DFT results

[PBE0-D3(BJ)//ωB97X-D3(BJ)] gas-phase DEA reaction AsClBr2 + e⁻ → AsClBr⁻ + Br (remark: not checked against measurements; a ground state's spin is unsure): thermochemical threshold E_th(0 K) = 0.86 eV
[ωB97M-V//ωB97X-D3(BJ)] the gas-phase dissociative ionization e⁻ + NiCl2(AsH3) → NiCl(AsH3) + Cl⁺ + 2 e⁻ (remark: not checked against measurements; the double hybrid and the other functionals disagree): thermochemical threshold E_th(0 K) = 15.95 eV
[r²SCAN-D4//ωB97X-D3(BJ)] the gas-phase ion-pair formation e⁻ + TeO2 → TeO⁺ + O⁻ + e⁻ (remark: not checked against measurements): thermochemical threshold E_th(0 K) = 11.73 eV
[PBE0-D3(BJ)//ωB97X-D3(BJ)] gas-phase dissociative ionization e⁻ + RhCp(C4H6) → RhCp⁺ + 1,3-C4H6 + 2 e⁻, ligand: butadiene (remark: not checked against measurements): thermochemical threshold E_th(0 K) = 9.82 eV
[r²SCAN-D4//ωB97X-D3(BJ)] gas-phase dissociative ionization e⁻ + Sn(tBu)(NMe2)2 → Sn(tBu)(NMe2)⁺ + NMe2 + 2 e⁻ (remark: not checked against measurements): thermochemical threshold E_th(0 K) = 7.92 eV
[r²SCAN-D4//ωB97X-D3(BJ)] gas-phase dissociative ionization e⁻ + GaMe2(vinyl) → GaMe2⁺ + C2H3 + 2 e⁻ (remark: not checked against measurements): thermochemical threshold E_th(0 K) = 9.35 eV
[PBE0-D3(BJ)//ωB97X-D3(BJ)] gas-phase dissociative electron attachment e⁻ + NMe → N + CH3⁻ (remark: not checked against measurements): thermochemical threshold E_th(0 K) = 3.40 eV
[B2GP-PLYP-D3(BJ)//ωB97X-D3(BJ)] polar dissociation of an isolated HOCO molecule to CO⁺ and OH⁻ by electron impact, parent molecule: hydroxyformyl radical (remark: not checked against measurements): thermochemical threshold E_th(0 K) = 13.35 eV
[r²SCAN-D4//ωB97X-D3(BJ)] the gas-phase dissociative ionization e⁻ + CFBr2 → CFBr⁺ + Br + 2 e⁻ (remark: not checked against measurements): thermochemical threshold E_th(0 K) = 11.78 eV
[r²SCAN-D4//ωB97X-D3(BJ)] the gas-phase dissociative ionization e⁻ + PHBr → PH + Br⁺ + 2 e⁻ (remark: not checked against measurements): thermochemical threshold E_th(0 K) = 14.64 eV
[B2GP-PLYP-D3(BJ)//ωB97X-D3(BJ)] gas-phase dissociative electron attachment e⁻ + HfCl2(OiPr) → HfCl(OiPr) + Cl⁻ (remark: not checked against measurements; the spin-orbit correction may lower a closed shell slightly too much): thermochemical threshold E_th(0 K) = 1.59 eV
[ωB97M-V//ωB97X-D3(BJ)] the gas-phase dissociative electron attachment e⁻ + SiHEt → SiH + C2H5⁻ (remark: not checked against measurements): thermochemical threshold E_th(0 K) = 3.25 eV
[B2GP-PLYP-D3(BJ)//ωB97X-D3(BJ)] the gas-phase dissociative electron attachment e⁻ + Pb(OH)3 → Pb(OH)2 + OH⁻ (remark: not checked against measurements): thermochemical threshold E_th(0 K) = -0.93 eV
[ωB97M-V//ωB97X-D3(BJ)] Cl⁻ + Ga(OH)⁺ ion-pair channel of gas-phase GaCl(OH) under electron impact (remark: not checked against measurements): thermochemical threshold E_th(0 K) = 8.12 eV
[r²SCAN-D4//ωB97X-D3(BJ)] gas-phase H2O⁺ formation via e⁻ + AlH2(OH2) → AlH2 + H2O⁺ + 2e⁻ (remark: not checked against measurements): thermochemical threshold E_th(0 K) = 13.02 eV
[r²SCAN-D4//ωB97X-D3(BJ)] H⁻ + CH2FCF2⁺ ion-pair channel of gas-phase CH2FCHF2 under electron impact, parent molecule: 1,1,2-trifluoroethane (remark: not checked against measurements): thermochemical threshold E_th(0 K) = 11.70 eV
[CCSD(T)//ωB97X-D3(BJ)] gas-phase dissociative electron attachment e⁻ + AlH2(SiMe3) → AlH2⁻ + SiMe3 (remark: not checked against measurements): thermochemical threshold E_th(0 K) = 1.84 eV
[CCSD(T)//ωB97X-D3(BJ)] dissociative electron ionisation of isolated Rh(NO) (products: Rh⁺, NO, 2 e⁻) (remark: not checked against measurements; a large triples correction; an atom's spin-orbit lowering may be too small): thermochemical threshold E_th(0 K) = 10.23 eV
[CCSD(T)//ωB97X-D3(BJ)] gas-phase dissociative electron attachment e⁻ + InMeBr → InMe + Br⁻ (remark: not checked against measurements): thermochemical threshold E_th(0 K) = -1.09 eV
[r²SCAN-D4//ωB97X-D3(BJ)] gas-phase dissociative electron attachment e⁻ + B(iPr)Cl2 → B(iPr)Cl + Cl⁻ (remark: not checked against measurements): thermochemical threshold E_th(0 K) = 1.52 eV
[ωB97M-V//ωB97X-D3(BJ)] polar dissociation of an isolated Al(SiCl3)Cl2 molecule to AlCl2⁺ and SiCl3⁻ by electron impact (remark: not checked against measurements): thermochemical threshold E_th(0 K) = 7.76 eV
[ωB97M-V//ωB97X-D3(BJ)] the gas-phase dissociative ionization e⁻ + RuFCl2 → RuFCl + Cl⁺ + 2 e⁻ (remark: not checked against measurements): thermochemical threshold E_th(0 K) = 15.33 eV
[ωB97M-V//ωB97X-D3(BJ)] the gas-phase dissociative ionization e⁻ + ZnCl2(PH3) → ZnCl2⁺ + PH3 + 2 e⁻ (remark: not checked against measurements): thermochemical threshold E_th(0 K) = 12.11 eV
[B2GP-PLYP-D3(BJ)//ωB97X-D3(BJ)] reaction AlCl2(AsH3)(g) + e⁻ → AlCl2⁻(g) + AsH3⁺(g) + e⁻ (remark: not checked against measurements): thermochemical threshold E_th(0 K) = 7.84 eV